According to HSE06 on r²SCAN geometries, an In atom (neighbours O at 2.06, 2.11, 2.12, 2.22 and 2.51 Å; nearest metal Ga at 2.94 Å; 5.33 Å from the defect) at an O vacancy (charge +1; the missing O was bonded to 1 In, 1 Ga and 2 Zn; nearest metals Ga at 1.9 Å, Zn at 2.0 Å, In at 2.5 Å, Zn at 2.6 Å and Zn at 3.3 Å) in am-InGaZnO4 (remark: not checked against measurements; a learned potential made the glass; it may ionize in a larger cell; this method's Ga and In couplings were 30 to 70% too small in two measured radicals; the isotropic part lacks core polarization; this form is never the stable one in HSE06) has an a_iso(¹¹⁵In) of 135 MHz, a smallest-magnitude principal value of the ¹¹⁵In hyperfine tensor of 134 MHz, a ¹¹⁵In HFCC (intermediate-magnitude principal component) of 134 MHz and a principal ¹¹⁵In hyperfine coupling constant of greatest magnitude of 138 MHz.
At the HSE06 on r²SCAN geometries level, an In atom (neighbours O at 2.06, 2.06, 2.20, 2.23 and 2.28 Å; nearest metal Zn at 2.98 Å; 7.25 Å from the defect) at an O vacancy holding one H (charge 0; as H on metal; the missing O was bonded to 2 In and 2 Zn; nearest metals Zn at 1.9 Å, In at 2.1 Å, In at 2.3 Å, Zn at 2.4 Å and Ga at 2.7 Å) in a-InGaZnO (In:Ga:Zn = 2:1:2) (remark: not checked against measurements; a learned potential made the glass; it may ionize in a larger cell; this method's Ga and In couplings were 30 to 70% too small in two measured radicals; the isotropic part lacks core polarization; this form is never the stable one in HSE06) shows an a_iso(¹¹⁵In) of 77.7 MHz, a smallest-magnitude principal value of the ¹¹⁵In hyperfine tensor of 75.8 MHz, a ¹¹⁵In HFCC (intermediate-magnitude principal component) of 76.0 MHz and a principal ¹¹⁵In hyperfine coupling constant of greatest magnitude of 81.2 MHz.
At the r²SCAN level, the metal with the most spin at an O vacancy (charge +1) in amorphous In-Ga-Zn oxide (In:Ga:Zn = 1:4:1) (remark: not checked against measurements; a learned potential made the glass; this method's Ga and In couplings were 30 to 70% too small in two measured radicals; the isotropic part lacks core polarization; such forms are almost never the stable ones) shows an isotropic ¹¹⁵In hyperfine coupling (mean over 5 sites where that is In) of 4968 MHz, an isotropic hyperfine coupling constant (hfcc) of indium-115, minimum for the 5 sites in which that atom is indium of 1869 MHz, an isotropic part of the ¹¹⁵In hyperfine tensor (highest across 5 sites where the atom concerned is In) of 8301 MHz and a scatter (1σ) of the isotropic ¹¹⁵In hyperfine coupling (over 5 sites where that is In) of 2560 MHz.
At the LAK on r²SCAN geometries level, an In atom (neighbours O at 2.01, 2.06, 2.20, 2.22 and 2.36 Å; nearest metal In at 3.08 Å; 2.27 Å from the defect) at an O vacancy (charge +1; the missing O was bonded to 1 In, 1 Ga and 2 Zn; nearest metals Ga at 1.8 Å, In at 2.3 Å, Zn at 2.3 Å, Zn at 2.5 Å and Zn at 3.4 Å) in a-InGaZnO (In:Ga:Zn = 4:1:1) (remark: not checked against measurements; a learned potential made the glass; it may ionize in a larger cell; the isotropic part lacks core polarization; this form is never the stable one in HSE06) shows an a_iso(¹¹⁵In) of 149 MHz, a smallest-magnitude principal value of the ¹¹⁵In hyperfine tensor of 126 MHz, a ¹¹⁵In HFCC (intermediate-magnitude principal component) of 131 MHz and a principal ¹¹⁵In hyperfine coupling constant of greatest magnitude of 192 MHz.
At the r²SCAN level, an In atom (neighbours O at 2.07, 2.11 and 2.17 Å; nearest metal Zn at 2.95 Å; 1.64 Å from the defect) with the most spin in its sphere at an O vacancy (charge +1; the missing O was bonded to 1 In, 1 Ga and 2 Zn; nearest metals In at 1.6 Å, Zn at 2.3 Å, Zn at 2.5 Å, Ga at 2.7 Å and Zn at 3.5 Å) in amorphous In-Ga-Zn oxide (In:Ga:Zn = 1:1:2) (remark: not checked against measurements; a learned potential made the glass; this method's Ga and In couplings were 30 to 70% too small in two measured radicals; the isotropic part lacks core polarization; this form is never the stable one in HSE06) shows an a_iso(¹¹⁵In) of 5084 MHz, a smallest-magnitude principal value of the ¹¹⁵In hyperfine tensor of 4973 MHz, a ¹¹⁵In HFCC (intermediate-magnitude principal component) of 4975 MHz and a principal ¹¹⁵In hyperfine coupling constant of greatest magnitude of 5303 MHz.
According to HSE06 on r²SCAN geometries, an In atom (neighbours O at 2.04, 2.10, 2.11 and 2.18 Å; nearest metal Zn at 2.92 Å; 2.57 Å from the defect) at an O vacancy (charge +1; the missing O was bonded to 3 In and 1 Zn; nearest metals In at 2.1 Å, Zn at 2.2 Å, In at 2.2 Å, In at 2.6 Å and Ga at 3.3 Å) in a-InGaZnO (In:Ga:Zn = 2:1:1) (remark: not checked against measurements; a learned potential made the glass; it may ionize in a larger cell; this method's Ga and In couplings were 30 to 70% too small in two measured radicals; the isotropic part lacks core polarization; this form is never the stable one in HSE06) has an a_iso(¹¹⁵In) of 261 MHz, a smallest-magnitude principal value of the ¹¹⁵In hyperfine tensor of 257 MHz, a ¹¹⁵In HFCC (intermediate-magnitude principal component) of 258 MHz and a principal ¹¹⁵In hyperfine coupling constant of greatest magnitude of 266 MHz.
At the LAK on r²SCAN geometries level, an In atom (neighbours O at 2.05, 2.13, 2.18, 2.20 and 2.27 Å; H at 2.09 Å; nearest metal Zn at 3.02 Å; 2.09 Å from the defect) at interstitial H (charge 0; as H on metal; nearest metals Zn at 1.8 Å, Zn at 1.9 Å, In at 2.1 Å, Zn at 2.1 Å and In at 3.2 Å) in amorphous In-Ga-Zn oxide (In:Ga:Zn = 5:1:6) (remark: a learned potential made the glass; the structure isn't a minimum in HSE06; the isotropic part lacks core polarization; this form is never the stable one in HSE06) shows an a_iso(¹¹⁵In) of -83.0 MHz, a smallest-magnitude principal value of the ¹¹⁵In hyperfine tensor of -66.0 MHz, a ¹¹⁵In HFCC (intermediate-magnitude principal component) of -88.0 MHz and a principal ¹¹⁵In hyperfine coupling constant of greatest magnitude of -94.0 MHz.
At the r²SCAN level, an In atom (neighbours O at 2.11, 2.12, 2.14, 2.17 and 2.27 Å; nearest metal Ga at 3.04 Å; 2.3 Å from the defect) at an O vacancy (charge +1; the missing O was bonded to 1 In, 2 Ga and 1 Zn; nearest metals Ga at 1.8 Å, Ga at 2.3 Å, In at 2.3 Å, Zn at 2.8 Å and Ga at 3.4 Å) in a-InGaZnO (In:Ga:Zn = 2:3:1) (remark: not checked against measurements; a learned potential made the glass; this method's Ga and In couplings were 30 to 70% too small in two measured radicals; the isotropic part lacks core polarization; this form is never the stable one in HSE06) shows an a_iso(¹¹⁵In) of 684 MHz, a smallest-magnitude principal value of the ¹¹⁵In hyperfine tensor of 647 MHz, a ¹¹⁵In HFCC (intermediate-magnitude principal component) of 649 MHz and a principal ¹¹⁵In hyperfine coupling constant of greatest magnitude of 754 MHz.
At the HSE06 on r²SCAN geometries level, an In atom (neighbours O at 2.09, 2.10, 2.12, 2.15 and 2.20 Å; nearest metal Zn at 2.87 Å; 2.54 Å from the defect) at interstitial H (charge 0; as H on metal; nearest metals Zn at 2.2 Å, In at 2.5 Å, In at 2.6 Å, In at 2.9 Å and Zn at 3.0 Å) in amorphous In-Zn oxide (In:Zn = 1:2) (remark: a learned potential made the glass; the structure isn't a minimum in HSE06; this method's Ga and In couplings were 30 to 70% too small in two measured radicals; the isotropic part lacks core polarization; this form is never the stable one in HSE06) shows an a_iso(¹¹⁵In) of -105 MHz, a smallest-magnitude principal value of the ¹¹⁵In hyperfine tensor of -101 MHz, a ¹¹⁵In HFCC (intermediate-magnitude principal component) of -105 MHz and a principal ¹¹⁵In hyperfine coupling constant of greatest magnitude of -107 MHz.
According to r²SCAN, an In atom (neighbours O at 2.09, 2.13, 2.14, 2.20 and 2.27 Å; nearest metal Zn at 3.22 Å; 3.78 Å from the defect) at an O vacancy (charge +1; the missing O was bonded to 3 In and 1 Ga; nearest metals In at 2.4 Å, In at 2.4 Å, In at 2.6 Å, Ga at 2.9 Å and Zn at 3.1 Å) in amorphous In-Ga-Zn oxide (In:Ga:Zn = 1:2:1) (remark: not checked against measurements; a learned potential made the glass; it may ionize in a larger cell; this method's Ga and In couplings were 30 to 70% too small in two measured radicals; the isotropic part lacks core polarization; this form is never the stable one in HSE06) has an a_iso(¹¹⁵In) of 130 MHz, a smallest-magnitude principal value of the ¹¹⁵In hyperfine tensor of 129 MHz, a ¹¹⁵In HFCC (intermediate-magnitude principal component) of 130 MHz and a principal ¹¹⁵In hyperfine coupling constant of greatest magnitude of 131 MHz.
At the LAK on r²SCAN geometries level, an In atom (neighbours O at 2.06, 2.06, 2.07, 2.23 and 2.38 Å; nearest metal Ga at 3.05 Å; 3.43 Å from the defect) at an O vacancy (charge +1; the missing O was bonded to 1 In, 1 Ga and 1 Zn; nearest metals Ga at 1.7 Å, Zn at 2.0 Å, In at 2.5 Å, Ga at 3.1 Å and In at 3.4 Å) in amorphous In-Ga-Zn oxide (In:Ga:Zn = 1:3:2) (remark: not checked against measurements; a learned potential made the glass; the isotropic part lacks core polarization; this form is never the stable one in HSE06) shows an a_iso(¹¹⁵In) of -36.3 MHz, a smallest-magnitude principal value of the ¹¹⁵In hyperfine tensor of -34.3 MHz, a ¹¹⁵In HFCC (intermediate-magnitude principal component) of -36.9 MHz and a principal ¹¹⁵In hyperfine coupling constant of greatest magnitude of -37.6 MHz.